Simulation summary

* KMn3FeO8 in Cm: r2SCAN+U hole effective mass along the b axis 2.2 m_e